{"compound": "MnSrS2", "space_group": "P2_1/c", "method": "r2SCAN", "remark": "has imaginary modes", "frequency of the most unstable phonon mode [cm-1]": -17, "high-frequency edge of the phonon DOS [cm-1]": 401, "highest zone-centre LO frequency [cm-1]": 401}
{"compound": "Ga2Cu2TeS3", "space_group": "C2", "method": "r²SCAN+SOC", "remark": "The undoped crystal's own electrons and holes change the coefficient by 10 μV/K or more up to 10¹⁸ per cm³ at 900 K, and the second set's often at heavier doping and lower temperature too. Those values hang on the gap, and on giving electrons and holes the same relaxation time. r2SCAN usually makes a gap too narrow. HSE06 gives these bands a gap of 1.74 eV", "relaxation-time-normalized electrical conductivity of the undoped crystal along its most conductive axis at 600 K [×10¹⁸ per Ω m s]": 0.00036, "relaxation-time-normalized electrical conductivity of the undoped crystal along its most conductive axis at 900 K [×10¹⁸ per Ω m s]": 0.016, "intrinsic conductivity per relaxation time σ/τ at 600 K along the second most conductive axis [×10¹⁸ per Ω m s]": 0.00033, "intrinsic conductivity per relaxation time σ/τ at 900 K along the second most conductive axis [×10¹⁸ per Ω m s]": 0.016, "σ/τ (no doping, third principal direction, T = 600 K) [×10¹⁸ per Ω m s]": 0.00030, "σ/τ (no doping, third principal direction, T = 900 K) [×10¹⁸ per Ω m s]": 0.014}
{"compound": "CuNaTe", "space_group": "P4/nmm", "system": "negative charge carriers (e⁻)", "method": "HSE06+SOC", "S at carrier concentration 1e+18 cm⁻³ and T = 900 K [μV K⁻¹]": -404, "S at carrier concentration 1e+19 cm⁻³ and T = 900 K [μV K⁻¹]": -220, "S at carrier concentration 1e+20 cm⁻³ and T = 900 K [μV K⁻¹]": -121}
{"compound": "Pt2Nb", "space_group": "Immm", "method": "r2SCAN", "resistivity temperature coefficient α at room temperature [% per K]": 0.36, "77 K resistivity [micro-ohm cm]": 2.0, "resistivity of a 8 nm nanowire along the most favorable of the three axes at room temperature [micro-ohm cm]": 12, "current-weighted carrier mean free path ℓ (300 K) [nm]": 8.4, "Drude relaxation time at room temperature [fs]": 9.8, "electronic part of the thermal conductivity at room temperature derived from the electrical resistivity via the W–F law [W m⁻¹ K⁻¹]": 59}
{"compound": "Mg3PtO8B2", "space_group": "C2/m", "system": "at a temperature of 300 K", "method": "r2SCAN", "κph ∥ a [W m⁻¹ K⁻¹]": 11, "κL along b [W m⁻¹ K⁻¹]": 40, "c-axis lattice thermal conductivity [W m⁻¹ K⁻¹]": 21}
{"compound": "GaAlO3", "space_group": "Pna21", "system": "holes", "method": "HSE06+SOC", "remark": "The holes are so heavy that they may hop rather than move in bands, which the calculation assumes", "S at carrier concentration 1e+18 cm⁻³ and T = 900 K [μV K⁻¹]": 854, "S at carrier concentration 1e+19 cm⁻³ and T = 900 K [μV K⁻¹]": 656, "S at carrier concentration 1e+20 cm⁻³ and T = 900 K [μV K⁻¹]": 458, "S at carrier concentration 1e+21 cm⁻³ and T = 900 K [μV K⁻¹]": 259}
{"compound": "YbO2H2Cl", "space_group": "P2_1/m", "method": "r²SCAN+rVV10 and HSE06", "ε(0)": 10}
{"compound": "SnBiLaO6", "space_group": "P-31c", "method": "r2SCAN", "vibrational Helmholtz free energy at 50 K [meV per atom]": 60, "vibrational Helmholtz free energy at 100 K [meV per atom]": 58, "vibrational Helmholtz free energy at 200 K [meV per atom]": 47, "vibrational Helmholtz free energy at 298 K [meV per atom]": 28, "vibrational Helmholtz free energy at 600 K [meV per atom]": -67, "vibrational Helmholtz free energy at 1000 K [meV per atom]": -249}
{"compound": "AgSb2TeS3", "space_group": "R-3m", "method": "r²SCAN+rVV10", "remark": "has imaginary modes", "frequency of the most unstable phonon mode [cm-1]": -33, "high-frequency edge of the phonon DOS [cm-1]": 306}
{"compound": "GaCsH4", "space_group": "Pnma", "method": "r2SCAN", "centroid of the Cs-projected phonon DOS [cm-1]": 50, "centroid of the Ga-projected phonon DOS [cm-1]": 114, "centroid of the H-projected phonon DOS [cm-1]": 988}
{"compound": "Ag2GeSe2S", "space_group": "Cmc21", "method": "r²SCAN+rVV10", "hull distance [meV per atom]": 31, "cohesive energy [eV/atom]": 3.37, "ρ [g/cc]": 5.54}
{"compound": "α-NaFeO2-type HfSrN2", "method": "HSE06", "electronic contribution to the dielectric constant": 7.45, "optical index n": 2.73, "birefringence": 0.152, "R (below Eg)": 0.215, "electronic polarizability [Å³ per formula unit]": 9.30}
{"compound": "WY3B7", "space_group": "Cmcm", "system": "Y 3d core-level photoemission, reference: yttrium, in space group 194", "method": "r2SCAN", "core-electron binding energy (CEBE) measured from the Fermi level [eV]": 154.82, "core-level shift (CLS) [eV]": -0.98, "initial-state contribution to the binding energy shift [eV]": -1.60, "screening contribution to ΔEB [eV]": 0.62}
{"compound": "Al9FeMg3Si5", "space_group": "P-62m", "method": "r2SCAN", "high-frequency edge of the phonon DOS [cm-1]": 416, "DOS-weighted average phonon frequency ωav [cm-1]": 238, "Debye temperature from the first moment of the phonon density of states [K]": 457, "largest gap in the vibrational density of states (VDOS) [cm-1]": 0, "ZPE [meV per atom]": 44.3, "isochoric specific heat capacity (298 K) [J g⁻¹ K⁻¹]": 0.777}
{"compound": "HgGeS", "space_group": "Pmmn", "system": "holes", "method": "HSE06+SOC", "peak relaxation-time-normalized power factor at room temperature [×10¹⁰ W/(m K² s)]": 3.8, "peak relaxation-time-normalized power factor at 600 K [×10¹⁰ W/(m K² s)]": 9.9, "peak relaxation-time-normalized power factor at 900 K [×10¹⁰ W/(m K² s)]": 15}
{"compound": "V4MnSe8", "space_group": "F-43m", "method": "r2SCAN", "vibrational Helmholtz free energy at 50 K [meV per atom]": 32, "vibrational Helmholtz free energy at 100 K [meV per atom]": 29, "vibrational Helmholtz free energy at 200 K [meV per atom]": 11, "vibrational Helmholtz free energy at 298 K [meV per atom]": -18, "vibrational Helmholtz free energy at 600 K [meV per atom]": -149, "vibrational Helmholtz free energy at 1000 K [meV per atom]": -382}
{"compound": "Cu2InGaO4", "space_group": "P-3m1", "system": "holes", "method": "HSE06+SOC", "S at carrier concentration 1e+18 cm⁻³ and T = 900 K [μV K⁻¹]": 873, "S at carrier concentration 1e+19 cm⁻³ and T = 900 K [μV K⁻¹]": 674, "S at carrier concentration 1e+20 cm⁻³ and T = 900 K [μV K⁻¹]": 476, "S at carrier concentration 1e+21 cm⁻³ and T = 900 K [μV K⁻¹]": 276}
{"compound": "Ag2CdGeS4", "space_group": "I-42m", "method": "r²SCAN+SOC", "remark": "The undoped crystal's own electrons and holes change the coefficient by 10 μV/K or more up to 10¹⁸ per cm³ at 900 K, and the second set's often at heavier doping and lower temperature too. Those values hang on the gap, and on giving electrons and holes the same relaxation time. r2SCAN usually makes a gap too narrow. HSE06 gives these bands a gap of 1.63 eV", "intrinsic charge-carrier density (ni, 600 K) [cm⁻³]": 4.2e+15, "intrinsic charge-carrier density (ni, 900 K) [cm⁻³]": 1.9e+17}
{"compound": "Zn3TeSe2", "space_group": "Cc", "method": "r²SCAN+rVV10", "remark": "without LO-TO splitting", "ω_max(Γ) [cm-1]": 222}
{"compound": "CH3NH3F", "space_group": "R3m", "method": "r²SCAN+rVV10", "centroid of the C-projected phonon DOS [cm-1]": 696, "centroid of the H-projected phonon DOS [cm-1]": 1719, "centroid of the N-projected phonon DOS [cm-1]": 699, "centroid of the F-projected phonon DOS [cm-1]": 195}
{"compound": "RhY6O12", "space_group": "R-3", "system": "at a temperature of 300 K", "method": "r2SCAN", "lattice thermal conductivity along the a axis within a single 100 nm grain [W m⁻¹ K⁻¹]": 2.7, "intragrain lattice thermal conductivity along b for a grain size of 100 nm [W m⁻¹ K⁻¹]": 2.7, "c-axis κph within one 100 nm crystallite [W m⁻¹ K⁻¹]": 3.4}
{"compound": "MoB-type WB", "system": "at a temperature of 300 K", "method": "r2SCAN", "remark": "metallic, and in good metals electrons carry most of the heat; the lattice part leaves out scattering by electrons, so may be too high", "electronic part of the thermal conductivity at room temperature derived from the electrical resistivity via the W–F law [W m⁻¹ K⁻¹]": 49, "κph ∥ a [W m⁻¹ K⁻¹]": 33, "κL along b [W m⁻¹ K⁻¹]": 33, "c-axis lattice thermal conductivity [W m⁻¹ K⁻¹]": 24, "experiment": "thermal conductivity = 46.89 W/(m K)"}
{"compound": "chalcopyrite GaAgSe2", "method": "r2SCAN", "vibrational Helmholtz free energy at 50 K [meV per atom]": 24, "vibrational Helmholtz free energy at 100 K [meV per atom]": 17, "vibrational Helmholtz free energy at 200 K [meV per atom]": -9, "vibrational Helmholtz free energy at 298 K [meV per atom]": -46, "vibrational Helmholtz free energy at 600 K [meV per atom]": -204, "vibrational Helmholtz free energy at 1000 K [meV per atom]": -473}
{"compound": "Ti8GeSi7", "space_group": "P-1", "method": "r2SCAN", "one-dimensional rms displacement of Ti atoms at 298 K [Å]": 0.062, "one-dimensional rms displacement of Ge atoms at 298 K [Å]": 0.062, "one-dimensional rms displacement of Si atoms at 298 K [Å]": 0.064}